LAK with a full core hole on r2SCAN geometries gives an O atom (neighbours In at 2.07 Å (which has 5 O), In at 2.08 Å (5 O), In at 2.11 Å (4 O)) in amorphous In2O3 (defect-free, quenched sample 7, 1 eV broadening, energy scale calibrated to ZnO's measured peak) (remark: not checked against measurements; a learned potential made the glass) an O K-edge absorption intensity at the top of peak 1 of 4 (as a cross section) of 1.08 Mb, an absolute height of the 2nd of 4 peaks in the oxygen K-edge absorption spectrum of 0.67 Mb, an O K-edge XANES peak cross-section (peak 3 of 4) of 0.49 Mb and an oxygen K-edge X-ray absorption cross section at peak 4 of 4 of 0.51 Mb.

r2SCAN predicts that V_O near the SiO2/Si0.75Ge0.25(001) interface, Si0.75Ge0.25 strained to Si (0.4 Å into the amorphous SiO2 from interface 1, at a site bonded to 2 Si) (remark: one site in one model; shallow levels aren't counted) has a charge state with the lowest formation energy at every Fermi level in the Si0.75Ge0.25 gap of 0.00 e.

r2SCAN predicts that the (C(N) + H(i)) complex in AlN (charge +4, C1 symmetry, atom: the defect's C, with 1 H, 2 N and 2 Al as neighbours) (remark: the structure may be metastable in r2SCAN) has a maximum eigenvalue of the atom's 3×3 on-site Hessian block (all other atoms frozen) of 53.8 eV/Å², an intermediate principal value of the onsite force-constant tensor Φ_ii (all other atoms clamped) of 28.2 eV/Å² and a lowest eigenvalue of the single-atom Hessian (all other atoms frozen) of 12.3 eV/Å².

ωB97X-D3(BJ) predicts that the transition state of the gas-phase ligand exchange Si(CH3)3(N(CH3)2) + SiCl(CH3)3 → SiCl(CH3)2(N(CH3)2) + Si(CH3)4 (singlet path, step 1 of 2) has a magnitude of the imaginary vibrational frequency of 179 cm-1, an internuclear distance R(H–Si) of the additional bond between the two reactant fragments of 1.93 Å, a Mayer bond order for the additional inter-reactant H-Si bond of 0.16, an internuclear distance R(H–Cl) of the additional bond between the two reactant fragments of 2.01 Å, a Mayer bond order for the additional inter-reactant H-Cl bond of 0.16 and a Hirshfeld charge of the first reactant fragment of 0.17 e.

r2SCAN predicts that an O atom (bonded to 1 In and 2 Ga; to 2 In and 2 Ga without the defect; 4.00 Å from the defect) at interstitial H (charge -1; as a hydroxyl; nearest metals Ga at 2.6 Å, In at 2.7 Å, In at 2.9 Å, In at 2.9 Å and Ga at 2.9 Å) in indium gallium oxide (amorphous, 1 In per 1 Ga) (remark: not checked against measurements; a learned potential made the glass; metals trap two of the electrons, and in HSE06 such forms are almost never as stable as charge +1; without the cell's charged background, about 0.2 eV higher per unit of positive charge; with the core hole its sign may differ) has an O 1s XPS binding energy shift (initial-state approximation) referenced to the mean of all O sites in the defect-free film of 0.07 eV and an initial-state contribution to the O 1s binding energy shift, referenced to the same atom with no defect present of -0.24 eV.

HSE06 predicts that the (Hf(La) + Sr(La)) complex in A-La2O3 (charge +1, spin 1/2, about C1 symmetry, nucleus: La with 7 O at 2.33 to 2.75 Å, 2.66 Å from the atom with the most spin) (remark: a lower, rearranged state exists) has a Voronoi spin population of the atom of 0.008 electrons, a N_s↑ − N_s↓ in the atom's PAW sphere of 0.001 electrons, a p contribution to the site's PAW-sphere spin magnetisation of 0.007 electrons, an integrated d spin density inside the atomic PAW sphere of -0.001 electrons and a f-projected spin magnetization within the atom's PAW sphere of 0.002 electrons.

r2SCAN gives the (Au(Si) + O(i)) complex in Si (in its lowest form at each charge) a relaxation volume in charge state 0 of 13.5 Å3, a biaxial strain coefficient of the defect formation energy ((001) plane, tensile positive), lowest value over all orientations, charge state 0 of -160 meV/%, a maximum dE_f/dε over defect orientations for biaxial tensile strain in the (001) plane, charge state 0 of 9 meV/%, a minimum ∂E_form/∂ε over orientations, uniaxial tension along [110] with lateral relaxation, charge state 0 of -140 meV/% and a maximum ∂E_form/∂ε over orientations, uniaxial tension along [110] with lateral relaxation, charge state 0 of 7 meV/%.

RPBE gives diffusion of the pair of substitutional S and a vacancy on Si sites along the Σ3 (112)[1-10] symmetric tilt grain boundary in fluorite CoSi2 (remark: not checked against measurements) a defect segregation energy with respect to bulk CoSi2 (negative = bound) of -0.86 eV.

r2SCAN predicts that an In atom (neighbours O at 2.13, 2.17, 2.17, 2.18 and 2.26 Å; H at 2.13 Å; nearest metal In at 2.92 Å; 2.03 Å from the defect) at an O vacancy holding one H (charge 0; as H on metal; the missing O was bonded to 3 In; nearest metals In at 2.0 Å, In at 2.0 Å, In at 2.3 Å, Zn at 2.8 Å and Zn at 3.0 Å) in amorphous In-Ga-Zn-O (In:Ga:Zn = 4:2:3) (remark: a learned potential made the glass; it may ionize in a larger cell; this form is never the stable one in HSE06) has a N_s↑ − N_s↓ in the atom's PAW sphere of 0.004 electrons, a p spin population ρ_p inside the atom's PAW sphere of 0.005 electrons and a d contribution to the atomic spin moment inside the PAW sphere of 0.004 electrons.

PBEsol on HSE06 geometries gives Sc on Hf's site next to Ta on Hf's site in HfO2 in Pca21 (charge +1, spin 1/2, about C1 symmetry, nucleus: O with 1 Sc at 2.15 Å and 2 Hf at 2.24 Å, with the most spin) (remark: the electron may be partly the host's own) a ¹⁷O A_iso of -21.8 MHz, a ¹⁷O dipolar hyperfine coupling T (A∥ = a_iso + 2T) of -80.3 MHz, a ¹⁷O quadrupole coupling constant of -8.00 MHz and a Voronoi spin population of the atom of 0.541 electrons.

HSE06 gives a Tc(Si) center in β-Si3N4 in P63/m (net spin 0 μB at charge -1 and 1 μB at charge -2) (remark: such values missed their lab check) a lattice relaxation energy in charge state -1, starting from the relaxed structure of charge state -2 of 0.92 eV, a Huang–Rhys factor S for relaxation in charge state -1 from the geometry of charge state -2 of 23, an effective phonon energy at charge -1, -1/-2 configuration coordinate of 34 meV, a lattice relaxation energy in charge state -2, starting from the relaxed structure of charge state -1 of 0.77 eV, a Huang–Rhys factor S for relaxation in charge state -2 from the geometry of charge state -1 of 20 and an effective phonon energy at charge -2, -1/-2 configuration coordinate of 31 meV.

r2SCAN on HSE06 geometries gives interstitial Ta in α-Al2O3 in R-3c (charge +1, spin 1, about S6 symmetry, nucleus: Al with 6 O at 1.82 to 2.01 Å, 2.87 Å from the atom with the most spin, mean of 6 alike) (remark: the isotropic part lacks core polarization) an a_iso(²⁷Al) of 2.20 MHz and a ²⁷Al dipolar hyperfine coupling b (A_∥ = a_iso + 2b) of 0.60 MHz.

optB86b-vdW on r2SCAN geometries predicts that beryllium diffusion by exchange with a vacancy in OsAl in Pm-3m (on Os's site, paired with a vacancy of Os) (remark: the same calculation in r2SCAN missed its lab check; an upper bound) has an extrinsic diffusion activation energy (fixed vacancy concentration) of 2.46 eV.

rev-vdW-DF2 predicts that NH2NH adsorbed on Mo(110) precovered with 1.1 C6H6 per nm² (1.75 nm² cell) (remark: this method missed its lab check on clean surfaces; the clean surface's cell may differ in width) has a ΔΔE_ads vs. clean surface (positive = weaker binding) of 0.10 eV.

HSE06 gives the (Mg(Zn) + Sn(Zn)) complex in ZnO (charge +1, spin 1/2, about Cs symmetry, nucleus: Mg with 4 O at 1.94 to 2.02 Å, part of the defect, 3.3 Å from the atom with the most spin) (remark: probably depends on the cell's size) a ²⁵Mg quadrupolar coupling constant C_Q of 7.87 MHz, a η_EFG of 0.39, a Voronoi spin population of the atom of 0.006 electrons and a N_s↑ − N_s↓ in the atom's PAW sphere of 0.001 electrons.

r2SCAN predicts that the (As(N) + Cd(Ga)) complex in GaN (charge +1, atom: Cd with 4 N at 2.13 to 2.65 Å and 1 As at 2.46 Å, part of the defect) has a ground-state Bader charge of Cd of 0.91 e.

ωB97X-D3(BJ) gives the gas-phase CoCl2 + SiCl3 abstraction product complex before separation into CoCl and SiCl4 (triplet) a Co–Cl distance (bond broken in the reaction) of 2.39 Å, a MBO(Co–Cl) for the bond broken during the reaction of 0.36, a Si–Cl distance (bond formed in the reaction) of 2.07 Å and a MBO(Si–Cl) for the bond formed during the reaction of 1.03.

optB86b-vdW on r2SCAN geometries gives zinc diffusing interstitially in Ti3SiC2 in P63/mmc (remark: not checked against measurements) an in-plane migration barrier, (001) plane of 0.16 eV, an upper bound on the migration barrier for three-dimensional diffusion of 7.08 eV and a dissolution energy of Zn at the rate-limiting saddle point (reference: bulk zinc) of 1.57 eV.

r2SCAN+rVV10 on r2SCAN geometries predicts that ruthenium interstitial in amorphous Ge2As3Se5 (mean over cells' lowest sites) (remark: not checked against measurements; a learned potential made the glass; the guest binds to a flaw of the glass in some cells) has a (+1/0) CTL above the VBM of 0.26 eV and a (0/-1) CTL above the VBM of 0.90 eV.

r2SCAN + one-dimensional multiphonon theory with HSE06 coupling gives the (V(O) + V(O)) complex in ordered Hf0.5Zr0.5O2 in Pc (on the O site with 2 Hf + 1 Zr neighbours at a mean 2.11 Å and the O site with 2 Hf + 2 Zr neighbours at a mean 2.19 Å, net spin 1 μB at charge -1 and 0 μB at charge -2, in a metastable form at charge -1) (remark: one charge is never the lowest (negative U); such values missed their lab check badly, and real capture can be far faster) a direct multiphonon electron capture cross-section at 300 K, charge state -1 of 5e-16 cm².

G0W0@ωB97X-D3(BJ)//ωB97X-D3(BJ) predicts that gaseous Ge(OEt)3 (name: triethoxogermanium) (remark: not checked against measurements) has a BE of occupied level 7 (levels counted from the highest, degeneracies grouped) of 12.1 eV, a BE of occupied level 8 (levels counted from the highest, degeneracies grouped) of 13.2 eV, a BE of occupied level 9 (levels counted from the highest, degeneracies grouped) of 13.5 eV, a BE of occupied level 10 (levels counted from the highest, degeneracies grouped) of 13.9 eV, a BE of occupied level 11 (levels counted from the highest, degeneracies grouped) of 14.1 eV and a BE of occupied level 12 (levels counted from the highest, degeneracies grouped) of 14.7 eV.

transition-state theory on RPBE//r2SCAN+rVV10 gives the etch step (*Ge)(*GeH)2GeBr + HF(g) → (*Ge)(*GeH)GeBrF + *GeH2 (HF breaking the Ge-Ge chain bond) on Ge(110) surface with each topmost Ge atom bonded to one H atom (1.36 nm² cell) (remark: r2SCAN+rVV10 missed its lab check on barriers) a common logarithm of the rate in s⁻¹ per empty site for crossing the barrier from the gas at 1 Torr and 25 °C of -36.5, a common logarithm of the rate in s⁻¹ per empty site for crossing the barrier from the gas at 1 Torr and 250 °C of -19.5 and a common logarithm of the rate in s⁻¹ per empty site for crossing the barrier from the gas at 1 Torr and 600 °C of -10.3.

HSE06 on r2SCAN geometries predicts that an H atom (neighbours Zn at 1.75 Å (which has 3 O), In at 1.88 Å (4 O); nearest O at 2.65 and 2.68 Å) at an O vacancy holding one H (charge 0; as H on metal; the missing O was bonded to 2 In and 1 Zn; nearest metals In at 2.0 Å, Zn at 2.1 Å, In at 2.6 Å, Ga at 3.2 Å and Ga at 3.3 Å) in amorphous InGaZnO4 quenched at 270 K/ps (remark: not checked against measurements; a learned potential made the glass; it may ionize in a larger cell; this form is never the stable one in HSE06) has a ¹H isotropic hyperfine parameter a of 10.5 MHz, a ¹H hyperfine coupling tensor principal component (smallest in magnitude) of 8.9 MHz, an intermediate-magnitude principal value of the ¹H hyperfine tensor of 9.2 MHz and a principal value of A(¹H) with the largest magnitude of 13.3 MHz.

r2SCAN + Landauer transport gives the Σ9 (114) twin boundary in B20 CoSi (remark: this method missed its lab check on pure metals' clean boundaries; sensitive to the cell, as the crystal has few channels; may not be converged) an area-specific resistance of 44.7 fΩ m², a mean electron reflection probability of 74.6 % and a G/A (Landauer) of 0.01667 ×10¹⁵ S/m².